Computed values

AlBa4Si3 (No. 25); DFT (r2SCAN); current spin polarization P (majority minus minority) 0.00 %; minimum plasma frequency over all directions 0.51 eV; highest Drude plasma frequency along any direction 2.41 eV; product of bulk resistivity and electron mean free path 69.4 10⁻¹⁶ Ω m²; ρλ along the best axis 39.2 10⁻¹⁶ Ω m²; (ρλ)_max (worst axis) 316.9 10⁻¹⁶ Ω m²
Cu4BaAs2 (No. 166); DFT (r2SCAN); current spin polarization P (majority minus minority) 0.00 %; minimum plasma frequency over all directions 2.57 eV; highest Drude plasma frequency along any direction 2.88 eV; product of bulk resistivity and electron mean free path 36.2 10⁻¹⁶ Ω m²; ρλ along the best axis 32.8 10⁻¹⁶ Ω m²; (ρλ)_max (worst axis) 45.9 10⁻¹⁶ Ω m²
Nb4KO6 (No. 123); DFT (r2SCAN); current spin polarization P (majority minus minority) 0.00 %; minimum plasma frequency over all directions 3.48 eV; highest Drude plasma frequency along any direction 3.52 eV; product of bulk resistivity and electron mean free path 20.0 10⁻¹⁶ Ω m²; ρλ along the best axis 19.6 10⁻¹⁶ Ω m²; (ρλ)_max (worst axis) 20.2 10⁻¹⁶ Ω m²
CrB-type yttrium monosilicide; DFT (r2SCAN); current spin polarization P (majority minus minority) 0.00 %; minimum plasma frequency over all directions 2.05 eV; highest Drude plasma frequency along any direction 5.57 eV; product of bulk resistivity and electron mean free path 17.8 10⁻¹⁶ Ω m²; ρλ along the best axis 8.2 10⁻¹⁶ Ω m²; (ρλ)_max (worst axis) 58.2 10⁻¹⁶ Ω m²
Pd2AsTe (P21/c); DFT (r2SCAN); current spin polarization P (majority minus minority) 0.00 %; minimum plasma frequency over all directions 2.51 eV; highest Drude plasma frequency along any direction 4.06 eV; product of bulk resistivity and electron mean free path 20.2 10⁻¹⁶ Ω m²; ρλ along the best axis 13.9 10⁻¹⁶ Ω m²; (ρλ)_max (worst axis) 30.3 10⁻¹⁶ Ω m²
hafnium lead carbide MAX phase; r²SCAN+rVV10; current spin polarization P (majority minus minority) 0.00 %; root mean square Fermi velocity 7.30 10⁵ m/s; minimum plasma frequency over all directions 3.12 eV; product of bulk resistivity and electron mean free path 13.2 10⁻¹⁶ Ω m²; ρλ along the best axis 10.0 10⁻¹⁶ Ω m²; (ρλ)_max (worst axis) 35.9 10⁻¹⁶ Ω m²
Ti2PtN (Cmcm); DFT (r2SCAN); current spin polarization P (majority minus minority) 0.00 %; minimum plasma frequency over all directions 2.50 eV; highest Drude plasma frequency along any direction 4.17 eV; product of bulk resistivity and electron mean free path 14.9 10⁻¹⁶ Ω m²; ρλ along the best axis 12.0 10⁻¹⁶ Ω m²; (ρλ)_max (worst axis) 27.7 10⁻¹⁶ Ω m²
Nb4SiC3 (P63/mmc); DFT (r2SCAN); current spin polarization P (majority minus minority) 0.00 %; minimum plasma frequency over all directions 3.76 eV; highest Drude plasma frequency along any direction 5.08 eV; product of bulk resistivity and electron mean free path 13.0 10⁻¹⁶ Ω m²; ρλ along the best axis 9.9 10⁻¹⁶ Ω m²; (ρλ)_max (worst axis) 15.5 10⁻¹⁶ Ω m²
TiZr2Mg2 (No. 139); DFT (r2SCAN); current spin polarization P (majority minus minority) 0.00 %; minimum plasma frequency over all directions 2.68 eV; highest Drude plasma frequency along any direction 3.73 eV; product of bulk resistivity and electron mean free path 19.5 10⁻¹⁶ Ω m²; ρλ along the best axis 15.8 10⁻¹⁶ Ω m²; (ρλ)_max (worst axis) 36.5 10⁻¹⁶ Ω m²
Hg3AsF6 (P-31m); r²SCAN+rVV10; current spin polarization P (majority minus minority) 0.00 %; root mean square Fermi velocity 16.51 10⁵ m/s; minimum plasma frequency over all directions 0.10 eV; product of bulk resistivity and electron mean free path 23.6 10⁻¹⁶ Ω m²; ρλ along the best axis 15.7 10⁻¹⁶ Ω m²; plasma frequency along the a axis 7.18 eV
alpha-diniobium carbide (No. 62); DFT (r2SCAN); current spin polarization P (majority minus minority) 0.00 %; minimum plasma frequency over all directions 2.10 eV; highest Drude plasma frequency along any direction 2.54 eV; product of bulk resistivity and electron mean free path 39.1 10⁻¹⁶ Ω m²; ρλ along the best axis 31.8 10⁻¹⁶ Ω m²; (ρλ)_max (worst axis) 44.5 10⁻¹⁶ Ω m²
Nb3C2 (No. 12); r²SCAN+rVV10; current spin polarization P (majority minus minority) 0.00 %; root mean square Fermi velocity 3.70 10⁵ m/s; minimum plasma frequency over all directions 3.36 eV; product of bulk resistivity and electron mean free path 14.5 10⁻¹⁶ Ω m²; ρλ along the best axis 11.5 10⁻¹⁶ Ω m²; (ρλ)_max (worst axis) 16.9 10⁻¹⁶ Ω m²
GaInPd2 (No. 194); DFT (r2SCAN); current spin polarization P (majority minus minority) 0.00 %; minimum plasma frequency over all directions 4.24 eV; highest Drude plasma frequency along any direction 6.73 eV; product of bulk resistivity and electron mean free path 13.4 10⁻¹⁶ Ω m²; ρλ along the best axis 10.8 10⁻¹⁶ Ω m²; (ρλ)_max (worst axis) 25.6 10⁻¹⁶ Ω m²
Mo3S3Br (No. 148); DFT (r2SCAN); current spin polarization P (majority minus minority) 0.00 %; minimum plasma frequency over all directions 1.43 eV; highest Drude plasma frequency along any direction 1.57 eV; product of bulk resistivity and electron mean free path 38.5 10⁻¹⁶ Ω m²; ρλ along the best axis 36.8 10⁻¹⁶ Ω m²; (ρλ)_max (worst axis) 42.6 10⁻¹⁶ Ω m²
CdSr3Na3 (No. 44); DFT (r2SCAN); current spin polarization P (majority minus minority) 0.00 %; minimum plasma frequency over all directions 3.17 eV; highest Drude plasma frequency along any direction 3.95 eV; product of bulk resistivity and electron mean free path 21.9 10⁻¹⁶ Ω m²; ρλ along the best axis 18.3 10⁻¹⁶ Ω m²; (ρλ)_max (worst axis) 24.9 10⁻¹⁶ Ω m²
Ga8CoLi2 (No. 123); DFT (r2SCAN); current spin polarization P (majority minus minority) 0.00 %; minimum plasma frequency over all directions 5.00 eV; highest Drude plasma frequency along any direction 6.95 eV; product of bulk resistivity and electron mean free path 11.4 10⁻¹⁶ Ω m²; ρλ along the best axis 9.6 10⁻¹⁶ Ω m²; (ρλ)_max (worst axis) 18.3 10⁻¹⁶ Ω m²
RuSc3C4 (No. 71); DFT (r2SCAN); current spin polarization P (majority minus minority) 0.00 %; minimum plasma frequency over all directions 1.70 eV; highest Drude plasma frequency along any direction 3.62 eV; product of bulk resistivity and electron mean free path 23.6 10⁻¹⁶ Ω m²; ρλ along the best axis 15.4 10⁻¹⁶ Ω m²; (ρλ)_max (worst axis) 67.8 10⁻¹⁶ Ω m²
AlZr4C3 (No. 194); DFT (r2SCAN); current spin polarization P (majority minus minority) 0.00 %; minimum plasma frequency over all directions 1.66 eV; highest Drude plasma frequency along any direction 3.60 eV; product of bulk resistivity and electron mean free path 28.5 10⁻¹⁶ Ω m²; ρλ along the best axis 21.2 10⁻¹⁶ Ω m²; (ρλ)_max (worst axis) 90.2 10⁻¹⁶ Ω m²
Au3Mg (No. 194); DFT (r2SCAN); current spin polarization P (majority minus minority) 0.00 %; minimum plasma frequency over all directions 6.90 eV; highest Drude plasma frequency along any direction 8.10 eV; product of bulk resistivity and electron mean free path 11.0 10⁻¹⁶ Ω m²; ρλ along the best axis 9.5 10⁻¹⁶ Ω m²; (ρλ)_max (worst axis) 12.0 10⁻¹⁶ Ω m²
ZrNb2C2 (Immm); DFT (r2SCAN); current spin polarization P (majority minus minority) 0.00 %; minimum plasma frequency over all directions 2.50 eV; highest Drude plasma frequency along any direction 4.85 eV; product of bulk resistivity and electron mean free path 17.4 10⁻¹⁶ Ω m²; ρλ along the best axis 13.6 10⁻¹⁶ Ω m²; (ρλ)_max (worst axis) 37.7 10⁻¹⁶ Ω m²
Co4SnSb12 (Im-3); DFT (r2SCAN); current spin polarization P (majority minus minority) 0.00 %; minimum plasma frequency over all directions 2.88 eV; highest Drude plasma frequency along any direction 2.88 eV; product of bulk resistivity and electron mean free path 28.2 10⁻¹⁶ Ω m²; ρλ along the best axis 28.2 10⁻¹⁶ Ω m²; (ρλ)_max (worst axis) 28.2 10⁻¹⁶ Ω m²
NiLuSi2 (No. 63); DFT (r2SCAN); current spin polarization P (majority minus minority) 0.00 %; minimum plasma frequency over all directions 4.01 eV; highest Drude plasma frequency along any direction 5.28 eV; product of bulk resistivity and electron mean free path 14.6 10⁻¹⁶ Ω m²; ρλ along the best axis 12.5 10⁻¹⁶ Ω m²; (ρλ)_max (worst axis) 20.1 10⁻¹⁶ Ω m²
Co2SrGe2 (No. 139); r²SCAN+rVV10; current spin polarization P (majority minus minority) 0.00 %; root mean square Fermi velocity 4.82 10⁵ m/s; minimum plasma frequency over all directions 2.99 eV; product of bulk resistivity and electron mean free path 21.7 10⁻¹⁶ Ω m²; ρλ along the best axis 17.2 10⁻¹⁶ Ω m²; (ρλ)_max (worst axis) 24.9 10⁻¹⁶ Ω m²
Pt3Pb2Te2 (Pmmn); r²SCAN+rVV10; current spin polarization P (majority minus minority) 0.00 %; root mean square Fermi velocity 6.09 10⁵ m/s; minimum plasma frequency over all directions 2.45 eV; product of bulk resistivity and electron mean free path 32.0 10⁻¹⁶ Ω m²; ρλ along the best axis 25.9 10⁻¹⁶ Ω m²; (ρλ)_max (worst axis) 55.6 10⁻¹⁶ Ω m²